## amorphous Al2O3 with 7.2 OH/nm², reaction O-H* + AlMe2(OiPr) → O-AlMe2* + iPrOH (AlMe2(OiPr) = isopropoxodimethylaluminium) at a full inhibitor layer of acetic acid (bound by AcOH + OH* → C2H3O2* + H2O; 5.4 per nm²), A = 1.11 nm² per cell
HSE06-D3(BJ)//r2SCAN+rVV10 results
remark: not checked against measurements; one patch of a glass that a learned potential made; the reference layer relaxed to a lower form; the slab has a lower form
transition-state energy referenced to the reactants at infinite separation: 1.02 eV
surface reaction barrier starting from the adsorbed state: 2.47 eV
ΔE_TS = E_TS(with inhibitor) − E_TS(without inhibitor), best site on each surface: 3.43 eV
reaction energy from the separated reactants to the adsorbed products: 0.57 eV
reaction energy between isolated reactants and isolated products: 0.33 eV